{"formula": "Ag4PdF5", "sg": "I4/m", "xc": "r²SCAN", "mean net atomic charge of Ag from Bader analysis [e]": 0.57, "mean net atomic charge of Pd from Bader analysis [e]": 1.31, "mean net atomic charge of F from Bader analysis [e]": -0.72}
{"formula": "La2Cr2C2N", "sg": "C2/m", "xc": "r²SCAN", "mean net atomic charge of La from Bader analysis [e]": 1.46, "mean net atomic charge of Cr from Bader analysis [e]": 1.05, "mean net atomic charge of C from Bader analysis [e]": -1.69, "mean net atomic charge of N from Bader analysis [e]": -1.65}
{"formula": "Cr₃V₉B₈", "sg": "P2/m", "xc": "r²SCAN", "mean net atomic charge of V from Bader analysis [e]": 1.04, "mean net atomic charge of Cr from Bader analysis [e]": 0.27, "mean net atomic charge of B from Bader analysis [e]": -1.27}
{"formula": "Pt₃La₂", "sg": "Cmce", "xc": "r²SCAN", "mean net atomic charge of La from Bader analysis [e]": 1.53, "mean net atomic charge of Pt from Bader analysis [e]": -1.02}